DFT results

Hf2CoSb (space group P21/m, No. 11) was studied in DFT (r2SCAN), where its C11 equals 237 GPa, its C12 equals 72.6 GPa, its C13 equals 83.5 GPa, its C22 equals 185 GPa, its C23 equals 103 GPa and its C33 equals 188 GPa.
Within DFT (r2SCAN), CaPd3Cu2 (space group P6/mmm) is found to have a ρλ along the worst axis of 15.9 ×10⁻¹⁶ Ω m².
MnZrCl6 (space group R-3, No. 148) was studied in r2SCAN + SOC, where its MAE per unit volume equals -0.049 MJ/m³ and its magnetic anisotropy ΔE equals -0.058 meV per magnetic atom.
Cs5AsP4S12 (space group P42/m, No. 84) was studied in r2SCAN+rVV10, where its number of electrons in occupied 5p states per Cs atom equals 6.0, its occupied Cs 5p band center relative to the valence band maximum equals -7.65 eV, its number of electrons in occupied 4s states per As atom equals 2.0, its occupied As 4s band center relative to the valence band maximum equals -9.51 eV, its number of electrons in occupied 4p states per As atom equals 2.5 and its number of electrons in occupied 3p states per P atom equals 2.9.
Within r2SCAN+rVV10, MgHgBr4 (space group R-3m, No. 166) is found to have an average QTAIM atomic volume of Mg of 6.0 Å3, an average QTAIM atomic volume of Hg of 20.3 Å3 and an average QTAIM atomic volume of Br of 35.4 Å3.
Within r2SCAN shifted to the HSE06 gap, Ra2PtH4 (space group I4/mmm, No. 139) is found to have a zero-frequency electronic refractive index of 2.44, an ion-clamped dielectric constant of 5.94, a refractive index at 589 nm of 2.83, a Δn(λ → ∞) of 0.207, a birefringence Δn at 589 nm of 0.528 and an absorption threshold for vertical transitions at α = 1 μm⁻¹ of 2.58 eV.
Within DFT (r2SCAN), Np3S5 (space group Pnma) is found to have an electron m* (∥ b) of 3.7 m_0, an electron effective mass along the a axis of 22 m_0 and an electron effective mass along c of 25 m_0.
Within r2SCAN+rVV10, NaTlUSe3 (space group P21/m, No. 11) is found to have a total magnetic moment per atom of 0.3 μB/atom.